r2SCAN+SOC gives Hg substituting for Zn (site 6 of 8) in Zn8S5Te3 in P3m1 (1 in 32) a substitution energy of 1.33 eV.
MS1 predicts that a Ta_{Hf} center in HfPtGa in P-62c, #190 (1 in 12) (remark: doubtful: it includes the strain energy of another functional's geometry) has a substitution energy of 1.41 eV.
r2SCAN meta-GGA predicts that Nb substituting for W in Co2WSi3 in P-4m2 (1 in 4) has a substitution energy of -0.67 eV.
r2SCAN+SOC predicts that In substituting for Al (site 1 of 3) in Ca2MgAu3Al4 in C222 (1 in 12) has a substitution energy of 0.50 eV.
DFT (PBEsol) predicts that a C_{B} center in YRh4B4 in P42/nmc, #137 (1 in 16) has a substitution energy of 1.73 eV.
DFT-LDA gives a Br_{S} center in sulphotsumoite (Bi3Te2S) (1 in 6) a substitution energy of -0.32 eV.
MS-PBEl gives a Pt_{Co} center (site 1 of 3) in La2Co5B4 in Fmmm, #69 (1 in 15) (remark: doubtful: it includes the strain energy of another functional's geometry) a substitution energy of -0.76 eV.
DFT (PBEsol) gives a Rh_{Si} center in FeSi2 in P4/mmm, #123 (1 in 16) a substitution energy of 0.47 eV.
r2SCAN meta-GGA gives a Na_{Ca} center in pyrochlore Ca2Ta2O7 (1 in 8) a substitution energy of 4.77 eV.
PET-OMat-S (machine-learned potential) gives an Al_{Si} center in YPt2Si in Pnma, #62 (1 in 8) a substitution energy of -0.03 eV.
WC gives a Sb_{Si} center in MgCu2SiS2Se2 in Fmm2, #42 (1 in 4) (remark: doubtful: it includes the strain energy of another functional's geometry) a substitution energy of 2.06 eV.
DFT (PBEsol) gives a Ga_{Ge} center (next to 1 S and 5 Te) in Ge6SSeTe4 in Pm, #6 (1 in 24) a substitution energy of -0.15 eV.